{"compound": "bare Ru(0001) surface", "system": "reaction Ru(tmm)(CO)3 → Ru(tmm)(CO)2* + CO* (Ru(tmm)(CO)3 = tricarbonyl(trimethylenemethane)ruthenium) at a full inhibitor layer of acetylacetone (enol) (bound by Hacac → C5H7O2* + ½ H2; 2.5 per nm²), 1.57 nm² cell", "method": "r2SCAN+rVV10", "remark": "the inhibitors move aside, over an unknown barrier", "reacting Ru-C distance at the transition state (shorter of two) [Å]": 2.35, "reacting Ru-C distance at the transition state (longer of two) [Å]": 2.97, "reacting Ru-Ru distance at the transition state [Å]": 2.95}
{"compound": "amorphous InGaZnO_x (In/Ga/Zn molar ratio 1/2/1)", "system": "H on metal at an O vacancy holding two H (charge 0)", "method": "HSE06 on r2SCAN geometries", "remark": "such values missed their lab check, which had only other elements; a learned potential made the glass; some sites include a lasting rearrangement of the glass", "size of the quadrupole coupling C_Q of ²H (mean over 8 sites) [MHz]": 0.059, "size of the quadrupole coupling C_Q of ²H (lowest of 8 sites) [MHz]": 0.041, "size of the quadrupole coupling C_Q of ²H (highest of 8 sites) [MHz]": 0.080, "scatter (1σ) of the size of the quadrupole coupling C_Q of ²H (over 8 sites) [MHz]": 0.014}
{"compound": "hydroxylated monoclinic HfO₂(1̄11) surface (2.3 terminal OH/nm², 2.3 bridging OH/nm²)", "system": "Cl atom (in Cl3Zr; bonded to Zr) of reacted ZrCl4 (split into Cl3Zr (on Hf and O) and Cl (on Hf)), coverage 0.76 per nm²", "method": "r2SCAN on r2SCAN+rVV10 geometries", "remark": "other products may be lower", "Bader charge of Cl (ground state) [e]": -0.62, "Bader charge of Cl (with the core hole, counting its charge) [e]": 0.09, "adsorbate's gain of Bader electrons with the core hole (which overstates the charge transfer)": 0.27}
{"compound": "amorphous InGaZnO_x (In/Ga/Zn molar ratio 1/1/2)", "system": "O atom (neighbours Ga at 1.90 Å (which has 4 O), Ga at 1.90 Å (4 O), Ga at 2.04 Å (4 O); 2.67 Å from the defect) at an O vacancy holding one H (charge -1; as H on metal; the missing O was bonded to 2 Ga and 1 Zn; nearest metals In at 1.8 Å, Zn at 2.1 Å, Ga at 2.7 Å, In at 3.0 Å and Ga at 3.1 Å)", "method": "r2SCAN meta-GGA", "remark": "such values missed their lab check; a learned potential made the glass; it may ionize in a larger cell; metals trap two of the electrons, and in HSE06 such forms are almost never as stable as charge +1", "quadrupole coupling C_Q of ¹⁷O [MHz]": 5.41, "field-gradient asymmetry η": 0.40}
{"compound": "wurtzite AlN", "system": "(0001) film at +3% biaxial strain, uniform polarization reversal through the layered hexagonal structure", "method": "r2SCAN+rVV10", "volume per cation site (at the transition state) [Å³]": 18.80, "c/a ratio (at the transition state)": 1.329, "calculated band gap (at the transition state) [eV]": 4.16}
{"compound": "silicon dioxide (SiO₂)", "space_group": "No. 152", "system": "α-quartz structure, in tension along [10-11], other stresses relaxed", "method": "r2SCAN meta-GGA", "remark": "the indices depend on the axes' setting, which may be turned 180° about c from the usual one", "true tensile stress (at 1% tensile strain) [GPa]": 0.74, "true tensile stress (at 2.5% tensile strain) [GPa]": 1.79, "true tensile stress (at 5% tensile strain) [GPa]": 3.50, "true tensile stress (at 7.5% tensile strain) [GPa]": 5.89, "true tensile stress (at 8.8% tensile strain) [GPa]": 7.96, "true tensile stress (at 10% tensile strain) [GPa]": 10.4}
{"compound": "AlH₂(CH₃O) on Al-terminated Al₃Ta(110)", "method": "rev-vdW-DF2", "remark": "this method missed its lab check on binding energies", "harmonic free energy of adsorption at 10 Pa (200 °C) [eV]": -1.13, "harmonic free energy of adsorption at 10 Pa (300 °C) [eV]": -0.86, "harmonic free energy of adsorption at 10 Pa (400 °C) [eV]": -0.59}
{"compound": "diamond cubic Si", "space_group": "Fd-3m", "system": "In on Si's site next to N on Si's site, charge 0, C3v symmetry, local vibrational mode: the only one, 2-fold degenerate", "method": "r2SCAN meta-GGA", "harmonic wavenumber [cm-1]": 562, "harmonic wavenumber (64-site cell, one k-point) [cm-1]": 552, "harmonic wavenumber (¹⁵N in place of ¹⁴N at the defect's N) [cm-1]": 548}
{"compound": "polar dissociation of an isolated Ni(C₂H₄)(CO) molecule to Ni(CO)⁻ and C₂H₄⁺ by electron impact", "method": "B2GP-PLYP-D3(BJ)//ωB97X-D3(BJ)", "remark": "not checked against measurements", "thermochemical threshold energy at 0 K [eV]": 11.38}
{"compound": "XeF2 adsorbed on chlorinated rutile TiO2(110), with 2.6 terminal Cl and 2.6 bridging Cl per nm²", "system": "coverage 0.87 per nm², intact", "method": "r2SCAN+rVV10", "remark": "at best metastable, as a reacted form is lower in r2SCAN+rVV10", "shortest bond from adsorbate F to surface Ti [Å]": 2.09, "largest change in Xe-F bond length on adsorption [Å]": 0.114}
{"compound": "a-InGaZnO₄ (cooling rate 270 K/ps)", "system": "O atom (bonded to 1 In, 2 Ga and 1 Zn at 1.88 to 2.34 Å), defect-free, quenched sample 5", "method": "r2SCAN meta-GGA", "remark": "such values missed their lab check; a learned potential made the glass", "quadrupole coupling C_Q of ¹⁷O [MHz]": -3.02, "field-gradient asymmetry η": 0.56}
{"compound": "gas-phase dissociation BMeI⁺ → BI⁺ + CH3", "method": "ωB97M-V//ωB97X-D3(BJ)", "remark": "not checked against measurements", "dissociation energy at 0 K [eV]": 5.85}
{"compound": "Sn_Mo-V_S defect pair in a free-standing 2H-MoS₂ monolayer", "method": "r2SCAN+rVV10", "remark": "not checked against measurements", "binding energy (positive if they attract) (between neutral defects) [eV]": 1.16}
{"compound": "bare Mo(110)", "system": "ordered monolayer of the sulfonic acid C4H10O3S (R-SO3H → RSO3* + ½ H2, R = butyl), 3.58 molecules per nm², 1 per cell", "method": "r2SCAN+rVV10 on rev-vdW-DF2 geometries", "remark": "not checked against measurements", "reaction energy per molecule (from the uncoated surface and the gas, negative if favourable) [eV]": -2.96, "work function of the uncoated surface [eV]": 4.76}
{"compound": "β-Si₃N₄(0001) (6.0 NH₂/nm², 6.0 NH/nm²)", "system": "Cl atom (bonded to 3 F, and to N of the surface) of intact adsorbed ClF3, coverage 0.67 per nm²", "method": "r2SCAN+rVV10", "remark": "at best metastable, as a reacted form is lower", "shortest bond length Cl-F [Å]": 1.79, "longest bond length Cl-F [Å]": 1.84, "bond length Cl-N (to the surface) [Å]": 2.04, "height above the adsorbate-free surface's top heavy atom [Å]": 1.7}
{"compound": "CH₃CF₂CH₃ → CH₃CF₂ + CH₃ (gas phase)", "system": "parent molecule: 2,2-difluoropropane", "method": "PBE0-D3(BJ)//ωB97X-D3(BJ)", "remark": "not checked against measurements", "bond dissociation energy at 0 K [eV]": 3.90}
{"compound": "amorphous In-Ga-Zn oxide (In:Ga:Zn = 4:2:3)", "system": "H atom (neighbours Zn at 1.76 Å (which has 4 O), In at 1.87 Å (5 O); nearest O at 2.61 and 2.64 Å) at interstitial H (charge -1; as H on metal; nearest metals Zn at 1.8 Å, In at 1.9 Å, Zn at 3.0 Å, Zn at 3.1 Å and In at 3.2 Å)", "method": "LAK on r2SCAN geometries", "remark": "such values missed their lab check, which had only other elements; a learned potential made the glass; usually not the lowest form at this charge", "quadrupole coupling C_Q of ²H [MHz]": 0.066, "field-gradient asymmetry η": 0.09}
{"compound": "conversion of Ta(NH₃)Cl₂* to Ta(HCl)(NH₂)Cl* on N-terminated ε-TaN(101̄1)", "method": "harmonic transition-state theory on RPBE//rev-vdW-DF2", "remark": "further bonds break past the saddle", "log10 of the forward rate constant in s⁻¹ (200 °C)": -7.0, "log10 of the forward rate constant in s⁻¹ (300 °C)": -3.5, "log10 of the forward rate constant in s⁻¹ (400 °C)": -1.1, "log10 of the backward rate constant in s⁻¹ (300 °C)": 5.8}
{"compound": "(2×2) phase of fcc-site O on Ir(111) at 1/4 ML coverage", "system": "C atom (in CH3; bonded to 3 H, and to O of the surface) of reacted AlHMe2 (split into CH3Al (on Ir and O), H (on Ir) and CH3 (on O)), coverage 0.98 per nm²", "method": "r2SCAN on r2SCAN+rVV10 geometries", "remark": "other products may be lower", "Bader charge of C (ground state) [e]": 0.45, "Bader charge of C (with the core hole, counting its charge) [e]": -0.61, "adsorbate's gain of Bader electrons with the core hole (which overstates the charge transfer)": 0.79}
{"compound": "InP (space group F-43m) doped with 6.1×10²⁰ cm⁻³ Si occupying 3.12% of the In sublattice", "system": "periodic array of neutral dopants, at the undoped r2SCAN+rVV10 lattice, no spin-orbit coupling", "method": "r2SCAN meta-GGA", "remark": "the same calculation in HSE06 missed its lab check", "calculated change in the band gap on doping (between the host-like band edges) [eV]": -0.071}
{"compound": "gas-phase dissociative ionization e⁻ + NbCl4(NHMe) → NbCl3(NHMe)⁺ + Cl + 2 e⁻", "method": "r2SCAN-D4//ωB97X-D3(BJ)", "remark": "not checked against measurements", "thermochemical threshold energy at 0 K [eV]": 10.24}
{"compound": "amorphous InGaZnO_x (In/Ga/Zn molar ratio 2/1/1)", "system": "O atom (bonded to 1 In and 3 Zn; 3.39 Å from the defect) at interstitial H (charge +1; as a hydroxyl; nearest metals Ga at 2.5 Å, Zn at 2.6 Å, In at 2.7 Å, Zn at 2.8 Å and In at 3.0 Å)", "method": "HSE06 on r2SCAN geometries", "remark": "such values missed their lab check; a learned potential made the glass; includes a lasting rearrangement of the glass", "quadrupole coupling C_Q of ¹⁷O [MHz]": 0.96}
{"compound": "cadmium-doped ZrO₂ in the polar Pca2_1 phase, Cd on 6.25% of cation sites with compensating V_O on 3.12% of O sites", "system": "stress-free, one quasi-random Zr30Cd2O62 cell", "method": "r2SCAN+rVV10", "volume per cation site [Å³]": 34.13, "mean polar displacement of the anions from their fluorite sites [Å]": 0.274}
{"compound": "bare Cu(111)", "system": "surface Cu atom (bonded to 9 Cu, and to C of the adsorbate; level with the adsorbate-free surface's top heavy atom; one of 3 alike) beside reacted W(CO)6 (split into C5O5W (on Cu) and CO (on Cu)), coverage 1.14 per nm²", "method": "r2SCAN+rVV10", "remark": "other products may be lower", "shortest bond length Cu-Cu [Å]": 2.49, "longest bond length Cu-Cu [Å]": 2.55, "bond length Cu-C (to the adsorbate) [Å]": 2.03}